Calculated properties

Compound, Case, Theory, Remark, Result
bare monoclinic WO3(001) substrate, "ordered monolayer of the thiol C8H18S (R-SH → RS* + H*, R = octyl, H* on a surface anion), Γ = 1.84 molecules nm⁻², 1/cell", optB88-vdW on rev-vdW-DF2 geometries, "not checked against measurements; protons moved, so the layer isn't quite the equation's product", "reaction energy per molecule (from the uncoated surface and the gas, negative if favourable) -1.80 eV"
unmodified TiN (100) surface, "ordered monolayer of the thiol C12H26S (R-SH → RS* + ½ H2, R = dodecyl), Γ = 4.48 molecules nm⁻², 2/cell", rev-vdW-DF2, not checked against measurements, "reaction energy per molecule (from the uncoated surface and the gas, negative if favourable) -2.14 eV; reaction energy per area (from the uncoated surface and the gas, negative if favourable) -9.6 eV/nm²; work function of the uncoated surface 3.19 eV"
clean Cu(111), "ordered monolayer of the sulfonic acid C4H10O3S (R-SO3H → RSO3* + ½ H2, R = butyl), Γ = 4.55 molecules nm⁻², 1/cell", optB88-vdW on rev-vdW-DF2 geometries, not checked against measurements, "reaction energy per molecule (from the uncoated surface and the gas, negative if favourable) -1.52 eV"
adsorbate-free anatase TiO2(101), "ordered monolayer of the sulfonic acid C18H38O3S (R-SO3H → RSO3* + H*, R = octadecyl, H* on a surface anion), Γ = 2.58 molecules nm⁻², 1/cell", optB88-vdW on rev-vdW-DF2 geometries, not checked against measurements, "reaction energy per molecule (from the uncoated surface and the gas, negative if favourable) -4.07 eV"
bare monoclinic HfO2(001) substrate, "ordered monolayer of the amine C8H19N (R-NH2 → RNH2*, R = octyl), Γ = 3.79 molecules nm⁻², 1/cell", BEEF-vdW on rev-vdW-DF2 geometries, not checked against measurements, "reaction energy per molecule (from the uncoated surface and the gas, negative if favourable) -1.64 eV"
clean W(110), "ordered monolayer of the phosphonic acid C12H27O3P (R-PO(OH)2 → RPO3H* + ½ H2, R = dodecyl), Γ = 3.54 molecules nm⁻², 1/cell", optB88-vdW on rev-vdW-DF2 geometries, not checked against measurements, "reaction energy per molecule (from the uncoated surface and the gas, negative if favourable) -4.09 eV"
clean Ta(110), "ordered monolayer of the carboxylic acid C13H26O2 (R-COOH → RCOO* + ½ H2, R = dodecyl), Γ = 5.21 molecules nm⁻², 2/cell", rev-vdW-DF2, "not checked against measurements; a carboxylate has bent over, and binds through its carbon too", "reaction energy per molecule (from the uncoated surface and the gas, negative if favourable) -3.53 eV; reaction energy per area (from the uncoated surface and the gas, negative if favourable) -18.4 eV/nm²"
bare Ru(0001), "ordered monolayer of the amine C4H11N (R-NH2 → RNH2*, R = butyl), 3.97 molecules per nm², 1 per cell", optB88-vdW on rev-vdW-DF2 geometries, not checked against measurements, "reaction energy per molecule (from the uncoated surface and the gas, negative if favourable) -1.47 eV"
surface-hydroxylated alpha-Al2O3(0001) with bridged OH groups at an areal density of 15.3 nm⁻², "ordered monolayer of the aminosilane C8H21NSi (O-H* + R-SiMe2(NMe2) → O-SiMe2R* + HNMe2, R = butyl), Γ = 2.04 molecules nm⁻², 2/cell", r²SCAN+rVV10 on rev-vdW-DF2 geometries, not checked against measurements, "reaction energy per molecule (from the uncoated surface and the gas, negative if favourable) -0.68 eV"
bare monoclinic ZrO2(-111) substrate, "ordered monolayer of the thiol C2H6S (R-SH → RS* + H*, R = ethyl, H* on a surface anion), Γ = 2.25 molecules nm⁻², 1/cell", r²SCAN+rVV10 on rev-vdW-DF2 geometries, not checked against measurements, "reaction energy per molecule (from the uncoated surface and the gas, negative if favourable) -1.76 eV"
clean Mo(110), "ordered monolayer of the carboxylic acid C13H10O2 (R-COOH → RCOO* + ½ H2, R = biphenyl-4-yl), Γ = 3.58 molecules nm⁻², 1/cell", BEEF-vdW on rev-vdW-DF2 geometries, "not checked against measurements; a carboxylate has bent over, and binds through its carbon too", "reaction energy per molecule (from the uncoated surface and the gas, negative if favourable) -2.11 eV"